Computed values

[r²SCAN + Landauer transport] Al at the symmetric Σ7 (21-30)[0001] tilt GB in hexagonal close-packed Ru, substituted for Ru, areal solute concentration 1.64 atoms/nm² (remark: this method missed its lab check on pure metals' clean boundaries; may not be converged): additional specific resistance due to the solute = 0.127 fΩ m², ASR (area-specific resistance) = 0.702 fΩ m², R̄ = 50.7 %, ballistic Landauer conductance per unit area = 0.7225 ×10¹⁵ S/m²
[r²SCAN + Landauer transport] W solute at the bcc Mo Σ13 (510)[001] STGB, substituted for Mo, areal solute concentration 3.95 atoms/nm² (remark: this method missed its lab check on pure metals' clean boundaries; the solute hardly binds there; the solute's site lies off the boundary plane; may not be converged): additional specific resistance due to the solute = 0.024 fΩ m², ASR (area-specific resistance) = 0.612 fΩ m², R̄ = 43.1 %, ballistic Landauer conductance per unit area = 0.7034 ×10¹⁵ S/m²
[LAK + Landauer transport] Ta at the Σ3(112)[1-10] symmetric tilt GB in fcc Cu, substituted for Cu, areal solute concentration 3.19 atoms/nm² (remark: the same calculation in r2SCAN missed its lab check on pure metals' clean boundaries; may not be converged): additional specific resistance due to the solute = 0.753 fΩ m², ASR (area-specific resistance) = 0.863 fΩ m², R̄ = 49.3 %, ballistic Landauer conductance per unit area = 0.5713 ×10¹⁵ S/m²
[LDA + Landauer transport] fcc Rh Σ11 (113)[1-10] symmetric tilt GB with Mn at the boundary, substituted for Rh, areal solute concentration 1.19 atoms/nm² (remark: the same calculation in r2SCAN missed its lab check on pure metals' clean boundaries; what a magnetic solute adds depends strongly on the functional; may not be converged): additional specific resistance due to the solute = 0.026 fΩ m², ASR (area-specific resistance) = 0.227 fΩ m², R̄ = 34.8 %, ballistic Landauer conductance per unit area = 1.534 ×10¹⁵ S/m²
[PBEsol + Landauer transport] B at the Σ9 (221)[1-10] symmetric tilt boundary in face-centred cubic Ir, interstitial site, solute coverage 1.13 atoms/nm² (remark: the same calculation in r2SCAN missed its lab check on pure metals' clean boundaries; may not be converged): additional specific resistance due to the solute = 0.020 fΩ m², ASR (area-specific resistance) = 0.630 fΩ m², R̄ = 55.5 %, ballistic Landauer conductance per unit area = 0.8799 ×10¹⁵ S/m²